Crystal & Space group & Theory & Result \\
\hline
PdNi$_4$Cu$_4$ & I4/mmm & MACE-MPA-0 (machine-learned potential) & elastic tensor component C$_{44}$ 103.7 GPa; isotropic Poisson ratio (VRH) 0.318; longitudinal acoustic velocity (polycrystalline average) 5.183 km/s; transverse wave speed c$_T$ in a polycrystalline solid 2.677 km/s; Debye temperature derived from elastic moduli 390.3 K \\
Zr$_4$GaC$_2$P & P$\bar{6}$m2 & PET-OMAD-S (machine-learned potential) & elastic tensor component C$_{44}$ 109.5 GPa; isotropic Poisson ratio (VRH) 0.231 \\
V$_4$Co$_5$ & I4/mmm & SevenNet-0 (machine-learned potential) & elastic tensor component C$_{44}$ 111.5 GPa; isotropic Poisson ratio (VRH) 0.369; longitudinal acoustic velocity (polycrystalline average) 5.802 km/s; transverse wave speed c$_T$ in a polycrystalline solid 2.641 km/s; Debye temperature derived from elastic moduli 393.3 K \\
IrRh2Ni5 & I4/mmm & MACE-MPA-0 (machine-learned potential) & elastic tensor component C$_{44}$ 147.5 GPa; isotropic Poisson ratio (VRH) 0.303; longitudinal acoustic velocity (polycrystalline average) 5.708 km/s; transverse wave speed c$_T$ in a polycrystalline solid 3.034 km/s; Debye temperature derived from elastic moduli 436.2 K \\
Zr$_4$C$_2$SbS & P$\bar{6}$m2 & PET-OMat-S (machine-learned potential) & elastic tensor component C$_{44}$ 101.0 GPa; isotropic Poisson ratio (VRH) 0.252; longitudinal acoustic velocity (polycrystalline average) 6.147 km/s; transverse wave speed c$_T$ in a polycrystalline solid 3.539 km/s; Debye temperature derived from elastic moduli 457.1 K \\
Ti$_2$NiAl & I4/mmm & PET-OMat-S (machine-learned potential) & elastic tensor component C$_{44}$ 90.04 GPa; isotropic Poisson ratio (VRH) 0.313; longitudinal acoustic velocity (polycrystalline average) 6.245 km/s; transverse wave speed c$_T$ in a polycrystalline solid 3.255 km/s; Debye temperature derived from elastic moduli 442.6 K \\
BaAg2Al & P63/mmc & MACE-MPA-0 (machine-learned potential) & elastic tensor component C$_{44}$ 14.91 GPa; isotropic Poisson ratio (VRH) 0.262; longitudinal acoustic velocity (polycrystalline average) 3.374 km/s; transverse wave speed c$_T$ in a polycrystalline solid 1.917 km/s; Debye temperature derived from elastic moduli 211.1 K \\
CsCaHCl2 & P4/mmm & r2SCAN & elastic tensor component C$_{44}$ 16.86 GPa; isotropic Poisson ratio (VRH) 0.242; longitudinal acoustic velocity (polycrystalline average) 4.111 km/s; transverse wave speed c$_T$ in a polycrystalline solid 2.398 km/s; Debye temperature derived from elastic moduli 262.4 K \\
Sc$_2$NbB$_6$ & P6/mmm & PET-MAD-S 1.6 (machine-learned potential) & elastic tensor component C$_{44}$ 203.3 GPa; isotropic Poisson ratio (VRH) 0.112; longitudinal acoustic velocity (polycrystalline average) 9.591 km/s; transverse wave speed c$_T$ in a polycrystalline solid 6.341 km/s; Debye temperature derived from elastic moduli 969.9 K \\
Ni$_4$Au$_3$ & I4/mmm & PET-OMat-S (machine-learned potential) & elastic tensor component C$_{44}$ 63.16 GPa; isotropic Poisson ratio (VRH) 0.405; longitudinal acoustic velocity (polycrystalline average) 3.815 km/s; transverse wave speed c$_T$ in a polycrystalline solid 1.522 km/s; Debye temperature derived from elastic moduli 213.9 K \\
Ir$_{12}$Co$_2$Ru & I4/m & PET-OMat-S (machine-learned potential) & elastic tensor component C$_{44}$ 233.5 GPa; maximum zone-centre vibrational frequency of the computational cell 213.2 cm⁻¹; mixing energy relative to Ir$_4$Co and Ir$_4$Ru in the I4/m structure 5.988 meV atom⁻¹; isotropic Poisson ratio (VRH) 0.233; longitudinal acoustic velocity (polycrystalline average) 5.319 km/s; transverse wave speed c$_T$ in a polycrystalline solid 3.137 km/s \\
CaLaCo$_4$P$_4$ & P4/mmm & SevenNet-0 (machine-learned potential) & elastic tensor component C$_{44}$ 39.07 GPa; isotropic Poisson ratio (VRH) 0.323; longitudinal acoustic velocity (polycrystalline average) 4.802 km/s; transverse wave speed c$_T$ in a polycrystalline solid 2.454 km/s; Debye temperature derived from elastic moduli 331.1 K \\